First-principles data

With PBEsol on HSE06 geometries, we obtain for Hg on Mg's site in MgO [Fm-3m] (charge +2, spin 1, about Oh symmetry, nucleus: Mg with 6 O at 2.03 to 2.13 Å, 4.29 Å from the atom with the most spin, mean of 6 alike) an e²qQ/h for ²⁵Mg of 1.59 MHz and a spin density integrated over the atom's Voronoi cell of 0.007 electrons.